* N-modified Mo(110) (1.2 N nm⁻² added to the bare surface), recoil ejection of Mo from the surface, kick along the outward normal to the Mo atom, which has 10 Mo-Mo and 1 Mo-N bonds to the surface and lies 1.10 Å below the highest atom, 0.84 nm² cell at 0 K, one trajectory after a recoil of 9.643 eV: r²SCAN molecular dynamics magnetic moment within the Mo's atomic spheres (at 13.41 fs) 0.00 μB, magnetic moment within the Mo's atomic spheres (at 24.42 fs) 2.15 μB, magnetic moment within the Mo's atomic spheres (at 38.48 fs) 3.13 μB, magnetic moment within the Mo's atomic spheres (at 51.09 fs) 3.52 μB, magnetic moment within the Mo's atomic spheres (at 67.62 fs) 3.80 μB, magnetic moment within the Mo's atomic spheres (at 87.27 fs) 4.00 μB